First-principles data

crystal  space group  theory  remark  result  expt.
trigonal Mg3SeTe2  P-3m1, trigonal  AM05  -  hole mass (harmonic mean over directions) 0.314 m_e  -
monoclinic zinc silicon nitride (ZnSiN2)  P21/c, monoclinic  DFT (PBE)  doubtful  hole mass (harmonic mean over directions) 1.181 m_e  -
8H-carborundum  -  DFT (r2SCAN)  -  hole mass (harmonic mean over directions) 0.604 m_e  SiC (6H, P63mc): hole mass 1 m_e (single overall value)
hexagonal Bi2ScAlO6  P-6m2, hexagonal  DFT (PBEsol)  -  hole mass (harmonic mean over directions) 1.425 m_e; shear modulus (Hill average) 48.79 GPa; Young's modulus (Hill average) 132.5 GPa; elastic constant C11 195.0 GPa; elastic constant C12 134.9 GPa  -